First-principles data

## α-Al2O3 in R-3c, N–F defect pair (N_O–F_O), charge -1, spin 1/2, about C1 symmetry, nucleus: O with 4 Al at 1.84 to 2.09 Å, 2.09 Å from the atom with the most spin
hybrid DFT (HSE06) results
remark: this charge is never the stable one
Fermi contact hyperfine coupling a_iso of ¹⁷O: -62.2 MHz
anisotropic ¹⁷O hyperfine coupling constant b (A∥ = a + 2b): -3.97 MHz
nuclear quadrupole coupling constant of ¹⁷O: 2.55 MHz
asymmetry parameter η: 0.50
atomic spin population (Voronoi partitioning): 0.036 electrons
N_s↑ − N_s↓ in the atom's PAW sphere: 0.006 electrons

## monoclinic HfO2, N–Sn defect pair (N_i–Sn_Hf), charge 0, spin 1/2, about C1 symmetry, nucleus: O with 4 Hf at 2.13 to 2.28 Å, 3.59 Å from the atom with the most spin
PBEsol on HSE06 geometries results
Fermi contact hyperfine coupling a_iso of ¹⁷O: -4.67 MHz
anisotropic ¹⁷O hyperfine coupling constant b (A∥ = a + 2b): -1.74 MHz
nuclear quadrupole coupling constant of ¹⁷O: -1.05 MHz
atomic spin population (Voronoi partitioning): 0.010 electrons

## baddeleyite (ZrO2), H–Si defect pair (H_i–Si_Zr), charge 0, spin 1/2, about C1 symmetry, nucleus: O with 1 Si at 1.64 Å and 2 Zr at 2.16 to 2.17 Å, 1.64 Å from the atom with the most spin
r²SCAN on HSE06 geometries results
remark: this charge is never the stable one; in a test radical the isotropic part was over 25% off the all-electron value
Fermi contact hyperfine coupling a_iso of ¹⁷O: -15.1 MHz
anisotropic ¹⁷O hyperfine coupling constant b (A∥ = a + 2b): -6.19 MHz

## rutile GeO2 in P42/mnm, Cu incorporated on the Ge sublattice, charge -2, spin 1/2, about C2h symmetry, nucleus: O with 2 Ge at 1.82 to 1.83 Å and 1 Cu at 1.95 Å, 1.95 Å from the atom with the most spin, mean of 2 alike
r²SCAN on HSE06 geometries results
remark: in a test radical the isotropic part was over 25% off the all-electron value
Fermi contact hyperfine coupling a_iso of ¹⁷O: -61.5 MHz
anisotropic ¹⁷O hyperfine coupling constant b (A∥ = a + 2b): -13.6 MHz

## zircon-type HfSiO4, Mn incorporated on the Hf sublattice, charge +1, spin 2, about Cs symmetry, nucleus: O with 1 Si at 1.64 Å, 1 Mn at 1.89 Å and 1 Hf at 2.19 Å, 1.89 Å from the atom with the most spin, mean of 2 alike
PBEsol on HSE06 geometries results
remark: the ground state is unsure
Fermi contact hyperfine coupling a_iso of ¹⁷O: -0.04 MHz
anisotropic ¹⁷O hyperfine coupling constant b (A∥ = a + 2b): 2.40 MHz
atomic spin population (Voronoi partitioning): 0.000 electrons

## β-Ga2O3 in C2/m, H–Fe defect pair (H_i–Fe_Ga), charge 0, spin 2, on the Ga site with 6 O at a mean 2.00 Å, about C1 symmetry, nucleus: O with 2 Ga at 1.80 to 1.89 Å and 1 Fe at 2.06 Å, 2.06 Å from the atom with the most spin
PBEsol on HSE06 geometries results
Fermi contact hyperfine coupling a_iso of ¹⁷O: -12.0 MHz
anisotropic ¹⁷O hyperfine coupling constant b (A∥ = a + 2b): -2.00 MHz
nuclear quadrupole coupling constant of ¹⁷O: -4.06 MHz
atomic spin population (Voronoi partitioning): 0.076 electrons

## ZrHfO4 in Pc, H–Ti defect pair (H_i–Ti_Hf), polar orthorhombic phase, Hf and Zr in alternate (001) planes, charge 0, spin 1/2, about C1 symmetry, nucleus: O with 1 Ti at 2.08 Å, 2 Zr at 2.13 to 2.24 Å and 1 Hf at 2.21 Å, 2.08 Å from the atom with the most spin
DD-PBE0 on HSE06 geometries results
Fermi contact hyperfine coupling a_iso of ¹⁷O: 2.66 MHz
anisotropic ¹⁷O hyperfine coupling constant b (A∥ = a + 2b): -2.34 MHz
nuclear quadrupole coupling constant of ¹⁷O: -0.88 MHz
atomic spin population (Voronoi partitioning): 0.017 electrons

## rock-salt MgO, Ga–B defect pair (Ga_Mg–B_Mg), charge +1, spin 1/2, about Cs symmetry, nucleus: O with 1 Ga at 1.96 Å and 4 Mg at 1.99 to 2.12 Å, 2.76 Å from the atom with the most spin, mean of 2 alike
PBEsol on HSE06 geometries results
remark: this charge is never the stable one
Fermi contact hyperfine coupling a_iso of ¹⁷O: -57.4 MHz
anisotropic ¹⁷O hyperfine coupling constant b (A∥ = a + 2b): -4.15 MHz
nuclear quadrupole coupling constant of ¹⁷O: -3.57 MHz
atomic spin population (Voronoi partitioning): 0.041 electrons